Computed values

When Mn₃Ag₂Cu₅ [P4/mmm] (+1.6% biaxial strain in the (001) plane) is calculated with PBEsol, the electronic density of states near the Fermi level (within about 0.2 eV) is 0.599 states/eV per atom, the spin polarization around the Fermi energy is -51.41 % and the largest local spin magnetic moment μ_spin is 3.431 μB.

We ran revPBE on AuIn [P-3m1] and found that its electronic density of states near the Fermi level (within about 0.2 eV) is 0.394 states/eV per atom.

We ran PBE on ordered Zr₀.₄Ti₀.₆N [C2/m] (+0.75% biaxial strain in the (001) plane) and found that its electronic density of states near the Fermi level (within about 0.2 eV) is 0.429 states/eV per atom, its E_strained − E_unstrained is 1.828 meV atom⁻¹ and its average of the two in-plane principal stresses (tension taken as positive) is 3.776 GPa.

We ran r²SCAN on ordered Ta₀.₂Nb₀.₈N [P-6m2] (+2% uniaxial strain along [11-20]) and found that its electronic density of states near the Fermi level (within about 0.2 eV) is 0.065 states/eV per atom, its E_strained − E_unstrained is 6.477 meV atom⁻¹ and its uniaxial tensile stress (negative in compression) is 10.03 GPa.

When MoNbSe₄ [P-6m2] (+0.8% biaxial strain in the (0001) plane) is calculated with LDA, the electronic density of states near the Fermi level (within about 0.2 eV) is 0.478 states/eV per atom.

We ran TPSS on ordered NiSi₀.₂₅Ge₀.₇₅ [Pm] (-1% biaxial strain in the (001) plane) and found that its electronic density of states near the Fermi level (within about 0.2 eV) is 0.319 states/eV per atom.

When NbMo [R-3m] is calculated with PBEsol, the electronic density of states near the Fermi level (within about 0.2 eV) is 0.889 states/eV per atom.

When CrMoN₂ [P-3m1] is calculated with PW91, the electronic density of states near the Fermi level (within about 0.2 eV) is 0.654 states/eV per atom and the average Fermi velocity is 4.515 10⁵ m/s.